Calculated properties

TiNb₃Ru₄ (Cmmm), uniaxial [100] strain of -2% by GGA-PBE → average DOS within approximately ±0.2 eV of the Fermi level 1.045 states/eV per atom, elastic strain energy 3.402 meV/atom, uniaxial tensile stress (negative in compression) -3.119 GPa
In₅P₃As₂ (I4̄m2) by r²SCAN → B0 64 GPa